Si36O75H6 model of amorphous SiO2 with a 1:6 OH-to-Si ratio, reaction Si-OH + HBr → Si-Br + H2O of one molecule with one Si-OH bond, at one 1.61 Å bond picked as typical, with the attacked Si bonded to 4 O, and the leaving O to 1 H and 1 Si at an angle of 125° to the bond, in the product
functional: r²SCAN+rVV10
remark: the glass is a bond-switching model
Si–Br distance (attacked atom to the molecule's Br): 2.21 Å

hydrogenated amorphous silicon carbide (SiC:H) with 42% H (modelled as Si40C44H60), reaction Si-H + HBr → Si-Br + H2 of one molecule with one Si-H bond, at one 1.49 Å bond picked for a low transition state, with the attacked Si bonded to 1 H and 3 C, and the leaving H to 1 Si, in the product
functional: r²SCAN+rVV10
remark: the glass is a bond-switching model
Si–Br distance (attacked atom to the molecule's Br): 2.26 Å

hydrogenated amorphous silicon, with 10% H (modelled as H12Si108), reaction Si-H + HBr → Si-Br + H2 of one molecule with one Si-H bond, at one 1.49 Å bond picked for a low transition state, with the attacked Si bonded to H at 1.49, Si at 2.32, Si at 2.32 and Si at 2.35 Å, and the leaving H to 1 Si, in the product
functional: r²SCAN+rVV10
remark: a learned potential made the glass
Si–Br distance (attacked atom to the molecule's Br): 2.32 Å

porous OSG low-k dielectric (SiCOH) with Si:CH3 = 3:2 (represented by Si27C18O45H54), reaction Si-CH3 + HBr → Si-Br + CH4 of one molecule with one Si-CH3 bond, product configuration for scission of one 1.84 Å bond selected as typical, originally with 3 O and 1 C on the attacked Si and 3 H and 1 Si on the outgoing C, whose other bonds lay at 110°, 110° and 112° to it
functional: r²SCAN+rVV10
remark: the glass is a bond-switching model
Si–Br distance (attacked atom to the molecule's Br): 2.20 Å